* BeZn$_{3}$Te$_{4}$ (space group P$\bar{4}$m2), $\mathrm{Cl_{Te}}$ (next to 2 Be and 2 Zn), substituted fraction x = 1/16: PBEsol substitution energy E$_{sub}$ 1.0 eV
* wakefieldite (yttrium orthovanadate), $\mathrm{Ta_{Y}}$, substituted fraction x = 1/6: MS-PBEl (remark: doubtful: it includes the strain energy of another functional's geometry) substitution energy E$_{sub}$ 5.4 eV
* Y2RuAgC (space group P4/mmm), Pt substituting for Ag, 1 in 6: GAM (remark: doubtful: it includes the strain energy of another functional's geometry) substitution energy E$_{sub}$ -1.1 eV
* Sr$_{2}$ScZrO$_{6}$ (space group C2/m), $\mathrm{F_{O}}$ (3-fold site), substituted fraction x = 1/18: BEEF-vdW (remark: doubtful: it includes the strain energy of another functional's geometry) substitution energy E$_{sub}$ -3.4 eV
* Ta$_{4}$CN$_{3}$ (space group P$\bar{6}$m2), $\mathrm{O_{N}}$ (site 1 of 2), substituted fraction x = 1/12: revTPSS (remark: doubtful: it includes the strain energy of another functional's geometry) substitution energy E$_{sub}$ -1.5 eV
* BaZrAs2O8 (space group P-3), Bi substituting for As, 1 in 6: LDA (remark: doubtful: it includes the strain energy of another functional's geometry) substitution energy E$_{sub}$ 3.7 eV
* TaIrSi (space group F$\bar{4}$3m), $\mathrm{Ru_{Ir}}$, substituted fraction x = 1/16: r2SCAN substitution energy E$_{sub}$ 1.6 eV
* CdHg$_{4}$Zn$_{3}$S$_{8}$ (space group P3m1), $\mathrm{Mg_{Zn}}$ (site 3 of 3), substituted fraction x = 1/9: AM05 (remark: doubtful: it includes the strain energy of another functional's geometry) substitution energy E$_{sub}$ -1.3 eV
* Y$_{2}$CI$_{2}$ (space group R$\bar{3}$m), $\mathrm{Ge_{C}}$, substituted fraction x = 1/7: HSE06+D3(BJ) substitution energy E$_{sub}$ -0.5 eV
* ZnAl$_{2}$GeN$_{4}$ (space group I$\bar{4}$2m), $\mathrm{Ag_{Zn}}$, substituted fraction x = 1/5: r²SCAN+D3(BJ) substitution energy E$_{sub}$ 4.0 eV
* rock-salt gallium nitride, $\mathrm{W_{Ga}}$, substituted fraction x = 1/16: r²SCAN+D3(BJ)-ATM substitution energy E$_{sub}$ 2.3 eV
* BaCo$_{2}$S$_{3}$ (space group Cmcm), $\mathrm{N_{S}}$ (4-fold site), substituted fraction x = 1/12: BEEF-vdW (remark: doubtful: it includes the strain energy of another functional's geometry) substitution energy E$_{sub}$ 1.2 eV
* Pd$_{3}$In (space group Pm$\bar{3}$m), $\mathrm{Mo_{In}}$, substituted fraction x = 1/8: MACE-MPA-0 (machine-learned potential) substitution energy E$_{sub}$ 0.9 eV
* Ga$_{3}$Al$_{4}$P$_{2}$As$_{5}$ (space group R3m), $\mathrm{Se_{As}}$ (site 1 of 5), substituted fraction x = 1/15: rSCAN (remark: doubtful: it includes the strain energy of another functional's geometry) substitution energy E$_{sub}$ 0.8 eV
* La$_{2}$Pt$_{4}$Ga$_{3}$Si (space group C222), $\mathrm{Ge_{Ga}}$ (5-fold site), substituted fraction x = 1/9: r2SCAN substitution energy E$_{sub}$ 0.0 eV
* HgCN2 (space group P21/c), As substituting for N (3-fold site), 1 in 16: HSE06 (remark: doubtful: it includes the strain energy of another functional's geometry) substitution energy E$_{sub}$ 0.0 eV
* LaPd$_{6}$Bi (space group P4/mmm), $\mathrm{Ni_{Pd}}$ (next to 4 La and 8 Pd), substituted fraction x = 1/24: r2SCAN substitution energy E$_{sub}$ 1.2 eV
* Fe$_{2}$NiTe$_{2}$, $\mathrm{Co_{Fe}}$ in a sheet, substituted fraction x = 1/8: HSE06 (remark: doubtful: it includes the strain energy of another functional's geometry) substitution energy E$_{sub}$ 0.0 eV
* Sr$_{4}$N$_{2}$BrI (space group R$\bar{3}$m), $\mathrm{C_{N}}$, substituted fraction x = 1/8: MS-PBEl (remark: doubtful: it includes the strain energy of another functional's geometry) substitution energy E$_{sub}$ 3.2 eV
* NbCo$_{4}$Ni (space group F$\bar{4}$3m), $\mathrm{Hf_{Nb}}$, substituted fraction x = 1/4: PBEsol substitution energy E$_{sub}$ -0.6 eV
* SnGe2Si3N8 (space group R-3m), O substituting for N (next to 1 Ge and 3 Si), 1 in 16: AM05 (remark: doubtful: it includes the strain energy of another functional's geometry) substitution energy E$_{sub}$ -1.5 eV
* NbW$_{3}$Se$_{5}$Te$_{3}$ (space group P3m1), $\mathrm{P_{Se}}$ (site 3 of 5), substituted fraction x = 1/15: HSE06 (remark: doubtful: it includes the strain energy of another functional's geometry) substitution energy E$_{sub}$ 1.3 eV
* Rb2CuAuCl2Br4 (space group I4/mmm), S substituting for Br, 1 in 12: PET-OMat-S (machine-learned potential) substitution energy E$_{sub}$ 1.7 eV
* NaLi$_{2}$InF$_{6}$ (space group R3), $\mathrm{Mg_{Li}}$ (site 1 of 2), substituted fraction x = 1/8: PBEsol+D3(BJ) (remark: doubtful: it includes the strain energy of another functional's geometry) substitution energy E$_{sub}$ -0.1 eV